Calculations on an ultrathin sheet of Ga2TeSe (both in-plane lattice constants changed by +3%) with r2SCAN meta-GGA (remark: doubtful) yield an E_vac − E_CBM of 4.49 eV.

With HSEsol, we obtain for an ultrathin sheet of SnSSe (remark: doubtful) an E_vac − E_CBM of 5.37 eV.